crystal & theory & remark & result \\
\hline
Ir₂P(100) [Fm3̄m] covered by YIr₂(100) [Fd3̄m] & r2SCAN+rVV10 & - & work of separation 4.54 J/m²; shortest distance across 2.60 Å; contact potential -2.01 eV \\
AlP(110)/Li interface & r2SCAN with HSE06 band edges & this method failed a lab check: a barrier's change between two contacts on one III–V crystal; this method failed a lab check: a barrier's change between two nitrides or other such compounds on Si or Ge & electron barrier 0.04 eV; hole barrier 2.22 eV \\